Computed values

## Li₂SrSnS₄ (I4̄2m), at 3 GPa
r2SCAN meta-GGA results
remark: without LO-TO splitting
top zone-centre optical mode: 399 cm⁻¹

## Pb2ZrRuO6 (C2/m)
SevenNet-0 (machine-learned potential) results
formation energy from the elements: -1.71 eV/atom

## VCoSi (Pnma)
LDA (VWN) results
average DOS within approximately ±0.4 eV of the Fermi level: 0.807 states/eV per atom

## MnCd (Pm-3m)
r2SCAN meta-GGA results
remark: not the ground state
volume per atom: 18.2 Å³/atom